Task: estimate the r²SCAN result for La$_2$Rh$_2$O$_7$ (space group Fd$\bar{3}$m, No. 227).
Answer: states at the Fermi level per eV per atom of its element (La 5d) 0.033, states at the Fermi level per eV per atom of its element (La 4f) 0.008, states at the Fermi level per eV per atom of its element (Rh 4d) 0.80 and states at the Fermi level per eV per atom of its element (O 2p) 0.15